DFT results

1. scandium osmium germanide (ScOsGe) (P-62m, no. 189), silicon atom occupying a germanium lattice site (next to 6 Os and 3 Sc), 1 of 9 replaced: PBEsol mean density of states in a window of roughly ±0.4 eV centred on EF 0.284 states/eV per atom
2. CaLaAl2Si2 (P-3m1): r2SCAN mean density of states in a window of roughly ±0.4 eV centred on EF 0.401 states/eV per atom
3. MgZnGa (P-6m2), Li substituting for Zn, 1 in 12: PBEsol mean density of states in a window of roughly ±0.4 eV centred on EF 0.297 states/eV per atom
4. NiAs-type AlAs, copper atom occupying an aluminum lattice site, 16.7% Cu-doped: PBEsol+D3 mean density of states in a window of roughly ±0.4 eV centred on EF 0.376 states/eV per atom
5. ScRh2Ni intermetallic (P4/mmm, no. 123): HISS mean density of states in a window of roughly ±0.4 eV centred on EF 0.637 states/eV per atom
6. calcium platinum nickel germanide (Ca2Pt4NiGe3) (P-4m2, no. 115), neutral germanium on the platinum site (site 3 of 3), supercell size: 30 atoms: OFR2 mean density of states in a window of roughly ±0.4 eV centred on EF 0.590 states/eV per atom
7. FeCoPd4Ni5 intermetallic (Cm, no. 8): HSE06 (remark: doubtful: the cells may be in different spin or electronic states, so their differences needn't come from the stated change) mean density of states in a window of roughly ±0.4 eV centred on EF 0.330 states/eV per atom, DOS spin polarization near EF -31.57 %, ΔH_mix relative to Co2Pd4Ni5 (C2/m) and Fe2Pd4Ni5 (C2/m) -8.586 meV atom⁻¹
8. zirconium titanium selenide (ZrTiSe4) (P2/m, no. 10), niobium atom occupying a zirconium lattice site, 1 of 4 replaced: rVV10 mean density of states in a window of roughly ±0.4 eV centred on EF 0.426 states/eV per atom
9. CaAg6In6 intermetallic (C2/m, no. 12): r2SCAN mean density of states in a window of roughly ±0.4 eV centred on EF 0.319 states/eV per atom
10. Mn4Co8Al2SnSi (C2/m, no. 12): PBEsol mean density of states in a window of roughly ±0.4 eV centred on EF 0.494 states/eV per atom, DOS spin polarization near EF 67.44 %, Voigt–Reuss–Hill shear modulus 108.5 GPa, Hill Young's modulus EH 278.7 GPa, maximum phonon frequency at Γ (simulation cell) 362.5 1/cm, largest atomic spin magnetic moment 2.883 μ_B
11. MnCo4Ga3 (R-3m), neutral Mn vacancy, 32-atom cell: r2SCAN mean density of states in a window of roughly ±0.4 eV centred on EF 0.681 states/eV per atom, DOS spin polarization near EF -14.50 %, largest atomic spin magnetic moment 3.369 μ_B
12. Ti2Mo5 intermetallic (R-3m, no. 166), lead atom occupying a molybdenum lattice site (site 2 of 3), 1 of 20 replaced: r2SCAN+rVV10+SOC mean density of states in a window of roughly ±0.4 eV centred on EF 0.772 states/eV per atom